DFT results

[HSE06 on r²SCAN geometries] amorphous InGaZnO_x (In/Ga/Zn molar ratio 10/1/1), O atom (bonded to 2 In and 1 Zn at 1.92 to 2.11 Å), sample 3, generated by quenching, no defect introduced (remark: such values missed their lab check; a learned potential made the glass): ¹⁷O NMR quadrupolar coupling parameter C_Q = 5.87 MHz
[HSE06 ΔSCF on r²SCAN geometries] amorphous Ga-Zn oxide (Ga:Zn = 2:1), Zn atom (with a share of the trapped electrons; neighbours O at 1.93, 2.02 and 2.13 Å; nearest metal Ga at 2.35 Å; 3.72 Å from the defect) at interstitial H (charge -1; as a hydroxyl; nearest metals Ga at 2.4 Å, Zn at 2.4 Å, Ga at 2.7 Å, Ga at 2.9 Å and Ga at 2.9 Å) (remark: not checked against measurements; a learned potential made the glass; metals trap two of the electrons, and in HSE06 such forms are almost never as stable as charge +1; includes a lasting rearrangement of the glass; without the cell's charged background, about 0.2 eV higher per unit of positive charge): core-electron binding energy shift ΔCEBE of Zn 2p from the Zn mean in the defect-free film = -0.22 eV
[r²SCAN+rVV10] bare (110) face of tungsten, reaction [C2H3O2]* + Mo(MeCp)(CO)2(NO) → [C2H3O2]Mo(MeCp)(CO)(NO)* + CO (Mo(MeCp)(CO)2(NO) = dicarbonyl(methylcyclopentadienyl)(nitrosyl)molybdenum) at a full inhibitor layer of acetic acid (bound by AcOH → C2H3O2* + ½ H2; 7.4 per nm²), less one molecule per cell,, in-plane cell area 1.48 nm² (remark: an unconfirmed saddle): atoms-in-molecules (AIM) charge of the reacting O atom at the transition state = -1.26 e, atoms-in-molecules (AIM) charge of the reacting Mo atom at the transition state = 1.59 e, atoms-in-molecules (AIM) charge of the reacting C atom at the transition state = 0.97 e
[PBE0-D3(BJ) on r²SCAN+rVV10 geometries] vitreous GeS2, reaction S-S + HF → S-F + H-S of one molecule with one S-S bond, at one 2.06 Å bond picked for a low transition state, with the attacked S bonded to 2 S, and the leaving S to 1 S and 1 Ge at an angle of 96° to the bond (remark: a learned potential made the glass): theoretical band gap at Γ of the host cell before the molecule is added = 3.29 eV, theoretical E_g (supercell, Γ, pre-reaction complex) = 3.31 eV, theoretical zone-centre energy gap of the cell at the reaction's saddle point = 3.13 eV, theoretical zone-center band gap of the reacted supercell = 3.24 eV
[ωB97X-D3(BJ)] gaseous SiMe2(NH2)2⁺, doublet, cation of: diaminodimethylsilane: Si–C distance (center to ligand) = 1.832 Å, Si–N distance (center to ligand) = 1.766 Å, C–Si–C interatomic angle = 120 degrees, C–Si–N angle = 111 degrees, N–Si–N interatomic angle = 89 degrees
[DFT-HSE06] oxygen interstitial (O_i) in a-In-Ga-Zn-O with In:Ga:Zn = 2:1:2, site relaxing to an O–O peroxide dimer in the 0 charge state, with neighbors Ga at 2.05 Å and In at 2.24 Å on one end, Ga at 1.91 Å and In at 2.21 Å on the other (remark: a learned potential made the glass; not checked against measurements, and a related check on crystals missed; a single hole may be bound too weakly; one site in one model): trap depth E_c − E_t (0/-) = 0.48 eV, trap depth E_c − E_t (-/2-) = 0.93 eV, trap level E_t − E_v (0/-) = 1.90 eV, trap level E_t − E_v (-/2-) = 1.46 eV
[r²SCAN+rVV10] bare (0001) face of cobalt, reaction WF6 → WF5* + F*, in-plane cell area 0.84 nm²: W–F separation at the saddle point for the bond that breaks = 2.77 Å, lower bound on the imaginary frequency of the transition state = 102 cm^-1, zero-point vibrational energy (ZPVE) correction to the transition-state energy vs separated reactants = -0.03 eV
[DFT-HSE06] interstitial H in the HfO2/Si(001) interface region, 0.9 Å into the Si from interface 1, the upper (001) face of Si against HfO2, bonded to 1 O at charge +1, bonded to 1 Si at charge -1 (remark: one site in one model; its depth differs with its charge; this method missed its lab check; includes rebonding): mass-weighted displacement ΔQ between charge states +1 and -1 = 11.4 amu^½ Å